Calculated properties

| Formula | System | Theory | Remark | IR intensity per cell with the field normal to the surface [km/mol] |
|---|---|---|---|---|
| amorphous SiO2 with 4.1 OH per nm² | band of the N-C stretch of CH2 bonded to C and N (mixed with the N-C stretch of CH3 bonded to N; C-C stretch of CH3 bonded to C; the 2nd highest in wavenumber of 3 such; one mode per cell) at the reacting site before the step O-H* + O-Hf(NEtMe)3* → (O)2Hf(NEtMe)2* + HNEtMe (earlier: Hf(NEtMe)4 binds at O-H and loses NEtMe as HNEtMe), 1.5 nm² cell | r2SCAN+rVV10 | not checked against measurements; one small patch, and a learned potential made the glass | 0.8 |